According to DFT-HSE06, Cs3MgCd2Cl9 in P-3m1 has a calculated smallest valence-to-conduction band separation at the same k-point of 4.05 eV and a calculated band gap with SOC of 3.97 eV.
At the DFT-r2SCAN level, Cu2SbAs in Amm2 shows an average volume per atom of 19.2 Å³ per atom.
At the r2SCAN+rVV10 level, ordered RbHg0.5Cd0.5Cl3 in I4/m shows an E(VB) − E(VB−1) of 0.06 eV.
According to r2SCAN shifted to the HSE06 gap, Pb3(AsO4)2 in R-3m has a refractive index n (λ → ∞) of 2.13, a high-frequency relative permittivity of 4.56, a refractive index at 589 nm of 2.20, a zero-frequency electronic birefringence Δn(0) of 0.041, an optical anisotropy Δn (589 nm) of 0.044 and an Abbe coefficient of 25. Experiment gives Pb3(AsO4)2 (P21/c) a refractive index of 2.14 (at 589 nm).
According to r2SCAN+U, Cu3GeF8 in C222 has a Fermi-level DOS projected onto Cu 3d orbitals (per eV per Cu atom) of 1.44, a Fermi-level DOS projected onto Ge 4s orbitals (per eV per Ge atom) of 0.005, a Fermi-level DOS projected onto Ge 4p orbitals (per eV per Ge atom) of 0.003 and a Fermi-level DOS projected onto F 2p orbitals (per eV per F atom) of 0.11.
According to DFT-r2SCAN, ZrGaAl in Pnma has a Fermi-level DOS projected onto Zr 4d orbitals (per eV per Zr atom) of 0.36, a Fermi-level DOS projected onto Ga 4s orbitals (per eV per Ga atom) of 0.005, a Fermi-level DOS projected onto Ga 4p orbitals (per eV per Ga atom) of 0.060 and a Fermi-level DOS projected onto Al 3p orbitals (per eV per Al atom) of 0.059.
According to r2SCAN+rVV10, C10H14B2Cl4CuN2O4 in P-1 has an opposite-spin valence band edge below the VBM of 0.01 eV and an onset of opposite-spin states above the bottom of the conduction band of 0.82 eV.
According to DFT-r2SCAN, Pd9In2Te in P4/mmm has a minimum Pd–In interatomic distance of 2.81 Å, a shortest Pd–Pd bond length of 2.82 Å and a minimum Pd–Te interatomic distance of 2.83 Å.
According to r2SCAN shifted to the HSE06 gap, Al3Np(BO3)4 in C2 has a direct absorption edge (α = 1 μm⁻¹) of 3.89 eV, a calculated energy difference ΔE (absorption onset minus band gap) of 0.02 eV, a direct absorption edge (α = 10 μm⁻¹) of 8.53 eV, a direct absorption coefficient at 589 nm of 0.00 per μm and an ideal solar cell efficiency η (thickness L = 0.5 μm, direct absorption) of 0.1 %.
At the DFT-r2SCAN level, ordered Mg0.1875Zn0.8125 in Amm2 shows a heat of formation of 0.01 eV/atom.
According to r2SCAN+rVV10 shifted to the HSE06 gap, PrSmBr5 in P21/m has a RI at 589 nm (along a) of 1.89, an index of refraction along c at a wavelength of 589 nm of 2.20 and an index of refraction for b-polarized light (589 nm) of 2.55.
According to DFT-r2SCAN, MgMoNi6 in P4/mmm has a bandwidth of hyperbolic dispersion of 0.00 eV and an avg. Im ε_inter for λ from 800 to 2500 nm of 61.